Calculated properties

When AuIrTe4 (P2/m, #10) (pair: Au Ir) is calculated with PET-MAD, in a cluster expansion on structures that the potential relaxed and DFT didn't, the disordering temperature by a learned potential's cluster expansion is 2180 K, the temperature of full disorder by a learned potential's cluster expansion is 2310 K, the share of antisites at 1000 K by a learned potential's cluster expansion is 0.0 % and the ordering energy by a learned potential's cluster expansion is 55 meV per atom.